DFT results

[r2SCAN+D3(BJ)] silicon diselenide (P2_1/c), silicon-site silver (site 1 of 2), 6.25% Ag-doped: net spin moment of the cell = 1 μB, largest spin moment on one atom = 0.178 μB
[DFT-r2SCAN] Cd1 Na2 O4 Ti1 (I-4), sodium-site lead (site 2 of 2), 25% Pb-doped: net spin moment of the cell = 1 μB, largest spin moment on one atom = 0.129 μB
[mBEEF] C8 Si5 Ti3 (P3m1), carbon-site phosphorus (site 2 of 8), 3.12% P-doped: net spin moment of the cell = 1 μB, largest spin moment on one atom = 0.222 μB
[DFT-PBEsol] CaTi2O4-type magnesium chromite, oxygen-site sulfur (next to 3 Cr and 2 Mg), 1-in-24 replacement (remark: not the ground state): net spin moment of the cell = 36 μB, largest spin moment on one atom = 2.524 μB